First-principles data

In-Zn-O in the amorphous phase (In:Zn at. ratio 1:5), O atom (bonded to 2 In and 2 Zn; 2.85 Å from the defect) at an O vacancy holding one H (charge +1; as H on metal; the missing O was bonded to 4 Zn; nearest metals Zn at 1.9 Å, Zn at 2.0 Å, Zn at 2.0 Å, Zn at 2.6 Å and In at 3.0 Å)
functional: r2SCAN
remark: such values missed their lab check; a learned potential made the glass
C_Q(¹⁷O): 2.42 MHz
η (EFG): 0.51

amorphous HfO2 with 6.7 OH per nm², band of the Hf-Cl stretch of Cl bonded to Hf (the lower in wavenumber of 2 such; one mode per cell) at the reacting site after the step O-HfCl3* + H2O → O-HfCl2(OH)* + HCl (earlier: HfCl4 binds at O-H and loses Cl as HCl), 1.2 nm² cell
functional: PBEsol
remark: not checked against measurements; one small patch, and a learned potential made the glass; the product may have lower forms; less sure, as it couples to atoms that were held; rough, from few k-points
per-cell infrared absorption intensity summed over x and y in the surface plane: 120 km/mol

amorphous In-Ga-Zn oxide (In:Ga:Zn = 4:1:1), metal atom (of those within 4 Å) whose 1s level changes most at interstitial H (charge +1)
functional: HSE06 ΔSCF on r2SCAN geometries
remark: not checked against measurements; a learned potential made the glass; without the cell's charged background, about 0.2 eV higher per unit of positive charge; some sites aren't minima in HSE06; some sites include a lasting rearrangement of the glass
average In 3d binding energy shift of the 10 In atoms coordinated by 5 O, with respect to the In average in the defect-free film: 0.30 eV
average In 3d binding energy shift of the 12 In atoms coordinated by 6 O, with respect to the In average in the defect-free film: 0.17 eV

HCl* → Cl* + H* on Cl-precovered Mo(321) (7.2 Cl atoms/nm²), 1.11 nm² surface supercell
functional: rev-vdW-DF2
remark: this method missed its lab check on clean surfaces' barriers; the saddle has no imaginary mode on a rigid slab; any barrier to entering the layer is left out; the saddle is mainly another motion than the bond's breaking; the top lies below the separated reactants or products
transition-state energy relative to the gas-phase reactant: -0.23 eV

In at the coincidence interface of Cu(001) with TiN(001), one solute atom per 0.83 nm², matched at 13:9 surface cells, rotated by 33.7°, TiN strained by 1.5% and 1.5%
functional: PBEsol
remark: the same calculation in r2SCAN missed its lab check; an idealized interface, with no sites tried inside the TiN
Rice-Wang embrittlement energy per solute atom, signed negative for embrittlers and positive for cohesion enhancers, solute ending up on the TiN fracture surface: 1.34 eV

aqueous oxidation of the Si-H bond of Si(SiH₃)₂(OH)-H (a cluster model of silicon) by peracetic acid with HF, multi-step oxidation pathway, 3 extra explicit waters, 1 mol L⁻¹ pre-associated etchant
functional: PBE0-D3(BJ)/SMD//B3LYP-D4
remark: this method missed its lab check
Gibbs free energy barrier at 25 °C (largest rise from the reactants or any preceding minimum): 88.5 kJ/mol
log10 of the reaction rate per bond in 1/s from the Eyring equation at 25 °C with the preassociated etchant complex at 1 M: -2.7

the reaction Al(C2H5)2(acac)* → Al(C2H5)2* + acac* on Al/Ru-terminated RuAl(110), acac: acetylacetonate
functional: r2SCAN+rVV10//rev-vdW-DF2
remark: the same calculation in rev-vdW-DF2 missed its lab check; the slab's lower magnetic state isn't used
activation energy from the adsorbed reactant: 0.66 eV
transition-state energy relative to the gas-phase reactant: -2.15 eV

C in Fd-3m, Be on C's site next to Ge on C's site, charge -1, spin 1/2, about C3v symmetry, nucleus: C with 3 C at 1.51 to 1.52 Å and 1 Ge at 1.80 Å, 1.8 Å from the atom with the most spin, mean of 3 alike
functional: r2SCAN on HSE06 geometries
∫(ρ↑ − ρ↓) dV over the atom's Voronoi cell: 0.024 electrons

clean anatase TiO₂(101) surface, surface Ti atom (bonded to 5 O, and to N of the adsorbate; 0.6 Å below the adsorbate-free surface's top heavy atom) beside intact adsorbed SiMe3(NMe2), at a coverage of 0.86/nm²
functional: PBEsol ΔSCF on r2SCAN+rVV10 geometries
remark: its lab check passed, but had no case like this; its calibration, in a metal, may not carry over; less sure, as electrons probably drifted into a level that the hole pulls down; less sure for a transition metal in a compound
Ti 2p3/2 core-level binding energy (CLBE, from the surface's pre-adsorption vacuum level, aligned to one measured peak): 462.93 eV

adsorbed MoO₂Br₂ on the Si-terminated (110) surface of Mo₃Si at a preadsorbed Si coverage of 8.9 atoms nm⁻², 1.35 nm² surface supercell
functional: optB88-vdW//rev-vdW-DF2
remark: the same calculation in rev-vdW-DF2 missed its lab check on clean surfaces
adsorption energy ΔE_ads (exothermic negative): -2.73 eV

ordered Hf₀.₅Zr₀.₅O₂ in Pc, complex formed by substitutional Ta on the Hf site and substitutional Al on the Zr site (Ta_Hf–Al_Zr), polar orthorhombic phase, Hf and Zr in alternate (001) planes, charge +1, spin 1/2, about C1 symmetry, nucleus: Zr with 7 O at 2.04 to 2.30 Å, 3.67 Å from the atom with the most spin
functional: HSE06
remark: hardly checked against measurements for such a metal; a lower, rearranged state exists; the isotropic part lacks core polarization
b(⁹¹Zr) (axial hf coupling, A∥ = a + 2b): 0.15 MHz

amorphous In-Ga-Zn oxide (In:Ga:Zn = 10:1:1), O atom (bonded to 3 In; 3.47 Å from the defect) at an O vacancy with one H 2.5 Å away (charge -1; as H on metal; the missing O was bonded to 2 In and 1 Ga; the metals nearest to the vacant site are In at 1.4 Å, Ga at 1.6 Å, In at 2.2 Å, In at 3.2 Å and In at 3.5 Å)
functional: r2SCAN
remark: not checked against measurements; a learned potential made the glass; metals trap two of the electrons, and in HSE06 such forms are almost never as stable as charge +1; without the cell's charged background, about 0.2 eV higher per unit of positive charge; with the core hole its sign may differ
initial-state O 1s core-level binding energy shift relative to the O average in the defect-free film: -0.10 eV
defect-induced initial-state shift in the O 1s binding energy of the same atom: 0.03 eV

isolated Bi adatom at the A step of stepped Au(111) (square microfacet)
functional: RPBE
remark: the same calculation in r2SCAN+rVV10 missed its lab check on metal adatoms
adatom binding energy at the foot of the step, relative to the free atom (negative if bound): -2.880 eV

In-Ga-Zn oxide (amorphous, 1:3:6 metal atomic ratio), O atom (bonded to 1 Ga and 3 Zn; 3.20 Å from the defect) at an O vacancy holding one H (charge -1; as H on metal; the missing O was bonded to 1 Ga and 3 Zn; nearest metals Zn at 1.7 Å, Ga at 1.8 Å, Zn at 2.1 Å, Zn at 2.1 Å and Ga at 3.4 Å)
functional: r2SCAN
remark: not checked against measurements; a learned potential made the glass; it may ionize in a larger cell; metals trap two of the electrons, and in HSE06 such forms are almost never as stable as charge +1; without the cell's charged background, about 0.2 eV higher per unit of positive charge; with the core hole its sign may differ
initial-state O 1s core-level binding energy shift relative to the O average in the defect-free film: 0.56 eV
defect-induced initial-state shift in the O 1s binding energy of the same atom: -0.12 eV

In-Ga-Zn oxide (amorphous, 3:2:1 metal atomic ratio), O atom (bonded to 1 In and 2 Ga; 3.89 Å from the defect) at interstitial H (charge -1; as H on metal; nearest metals In at 1.9 Å, In at 1.9 Å, Zn at 2.3 Å, In at 2.7 Å and Ga at 3.3 Å)
functional: r2SCAN
remark: not checked against measurements; a learned potential made the glass; usually not the lowest form at this charge; without the cell's charged background, about 0.2 eV higher per unit of positive charge; with the core hole its sign may differ
initial-state O 1s core-level binding energy shift relative to the O average in the defect-free film: 0.25 eV
defect-induced initial-state shift in the O 1s binding energy of the same atom: -0.15 eV

the aqueous cleavage of the In-N bond of In(OH)F(H2O)-NHIn(OH)2(H2O) (a cluster model of InN) by F⁻, 3 further explicit waters, etchant at 1 mol/L, a path on which the metal first binds the new group
functional: ωB97M-V/SMD//B3LYP-D4
remark: this method missed its lab check; the metal has fewer neighbors than in many solids, so may react far more easily than its film; the metal may hold too few waters; ωB97M-V's barriers on metals are below measured ones; forms with a further bridge, which can be much lower, were left out
gas-phase electronic contribution to ΔG‡ at 25 °C: 22.6 kJ/mol
ZPE contribution to ΔG‡ at 25 °C: 0.7 kJ/mol
entropic contribution (−TΔS‡) to the Gibbs free energy of activation at 25 °C: 1.0 kJ/mol

amorphous In-Ga-Zn oxide (In:Ga:Zn = 1:4:1), O atom (bonded to 1 In and 2 Ga; 2.83 Å from the defect) (the lower in shift of 2 such) at interstitial H (charge -1; as H on metal; nearest metals Ga at 1.6 Å, Zn at 2.7 Å, Ga at 3.1 Å, Ga at 3.2 Å and Zn at 3.3 Å)
functional: r2SCAN
remark: not checked against measurements; a learned potential made the glass; usually not the lowest form at this charge; without the cell's charged background, about 0.2 eV higher per unit of positive charge; with the core hole its sign may differ
initial-state O 1s core-level binding energy shift relative to the O average in the defect-free film: -0.27 eV
defect-induced initial-state shift in the O 1s binding energy of the same atom: 0.01 eV

formation of W(s), N₂(g), 2 HCl(g) and 2 H₂O(g) from WO₂Cl₂(g) and 2 NH₃(g)
functional: rev-vdW-DF2
remark: this method missed its lab check, putting depositions too far uphill
E_elec(products) − E_elec(reactants): 2.47 eV
reaction free energy at 200 °C with each gas at 1 bar: 0.99 eV
reaction free energy at 300 °C with each gas at 1 bar: 0.73 eV
reaction free energy at 400 °C with each gas at 1 bar: 0.47 eV

outward diffusion of S at the Si-terminated TaSi2(10-12) surface, 1.0 S atoms/nm², from its most stable site 2.15 to 4.3 Å deep to that up to 2.15 Å deep
functional: BEEF-vdW on rescaled rev-vdW-DF2 geometries
remark: not checked against measurements; a host atom moved far off its site; metastable, as a structure with a displaced host atom lies over 1 eV lower; the saddle leads to a state with a displaced host atom; not the effective barrier, as the route passes a lower minimum that would trap the atom
transition-state energy relative to the initial state, excluding zero-point energy: 0.09 eV

HF-induced splitting of In(OH)₂(H₂O)-NHIn(OH)₂(H₂O) (InN model cluster) at its In–N bond with H₃O⁺ as co-reactant under aqueous conditions, extra explicit H2O: 3, etchant: 1 mol/L, preassociated, pathway: metal binds incoming ligand first
functional: PBE0-D3(BJ)/SMD//B3LYP-D4
remark: this method missed its lab check; the metal has fewer neighbors than in many solids, so may react far more easily than its film; the metal may hold too few waters; ωB97M-V's barriers on metals are below measured ones; forms with a further bridge, which can be much lower, were left out
log10 of the reaction rate per bond in 1/s from the Eyring equation at 25 °C with the preassociated etchant complex at 1 M: 1.3

gaseous AsMe2(OSiMe3), name: dimethyl(trimethylsiloxy)arsine
functional: ωB97X-D3(BJ)
distance between the central As atom and a coordinating C atom: 1.946 Å
As–O interatomic distance: 1.795 Å
carbon–arsenic–carbon angle: 97 deg
smallest ∠(C–As–O): 96 deg
largest ∠C–As–O: 97 deg

Ga-Zn-O in the amorphous phase (Ga:Zn at. ratio 1:5), Zn atom (bonded to 4 O at 1.90 to 2.20 Å), defect-free, melt-quenched sample 7
functional: LAK on r2SCAN geometries
remark: such values missed their lab check; a learned potential made the glass
⁶⁷Zn quadrupole coupling constant (C_Q): -33.5 MHz

pristine Rh(111) slab, band of the antisymmetric C-H stretch of CH3 bonded to two Rh (one mode per cell) at the reacting site after the step AlMe3 → AlMe2* + Me*, 1.0 nm² supercell
functional: rev-vdW-DF2
remark: the product may have lower forms
mean length of the bonds involved in the stretch: 1.104 Å

RuF5 adsorbed on Ru/Si-terminated CsCl-type RuSi(110) precovered with 16.5 Ru per nm², 0.97 nm² surface supercell
functional: rev-vdW-DF2
remark: this method missed its lab check on clean surfaces; the program warned about an electronic state; it may split as it lands
adsorption energy ΔE_ads (exothermic negative): -5.30 eV